Computed values

We ran HSE06 on CoPt2 (space group Immm) and found that its lowest optical phonon at the zone centre (negative if imaginary) is 92.62 cm⁻¹.
We ran RPA@r²SCAN on TaIrAl (space group I4mm) and found that its formation energy is -0.6 eV per atom.
We ran r²SCAN+D3(BJ)-ATM on ScYS3 (space group R3c) and found that its electron effective mass is 1.14 electron masses.
When HfZrCS (space group R3m) is calculated with SevenNet-0 (machine-learned potential), the lowest optical phonon at the zone centre (negative if imaginary) is 121.2 cm⁻¹.
When SrSeF6 (space group C2/m) is calculated with PBEsol (remark: doubtful), the hole mass (harmonic mean over directions) is 1.405 m_e.
We ran HSE06+D3 on 3R-tungsten(IV) sulfide (space group R3m) (sheared by +2.4% between the [11-20] and [1-100] axes) and found that its theoretical smallest direct gap is 2.400 eV, its energy relative to the unstrained cell is 3.090 meV/atom and its shear stress is 2.462 GPa. In the lab, unstrained WS2 (3R, R3m) shows a smallest direct gap of 2.06 eV (77 K, A exciton transition energy, exciton binding not added).
We ran HSE06 on MgCd2Ir2Ag (space group I4mm) and found that its volume is 17 Å³ per atom.
When zincblende beryllium selenide (space group F-43m) is calculated with r2SCAN, the highest zone-centre vibration of the computed cell is 610.9 cm⁻¹.
When Li2Ta2SeS3 (space group P3m1) is calculated with PET-OMat-S (machine-learned potential) (remark: without LO-TO splitting), the highest zone-center phonon is 365 cm⁻¹.
We ran r2SCAN on CdHgBi2As2 (space group Pm) and found that its density of states within about 0.4 eV of the Fermi level is 0.323 states/eV per atom, its highest zone-centre vibration of the computed cell is 161.2 cm⁻¹ and its energy of mixing from HgBiAs and CdBiAs in the P3m1 structure is 7.247 meV/atom.
We ran MACE-MPA-0 (machine-learned potential) on CaBiPO6 (space group P312) and found that its shear modulus (Hill average) is 50.50 GPa, its Young's modulus (Hill average) is 130.6 GPa, its elastic constant C11 is 248.0 GPa, its elastic constant C12 is 124.3 GPa, its elastic constant C13 is 51.02 GPa and its elastic constant C33 is 111.5 GPa.
We ran PET-MAD-S 1.6 (machine-learned potential) on NaZnSb (sodium zinc antimonide) (space group P63/mmc) and found that its bulk modulus is 33 GPa.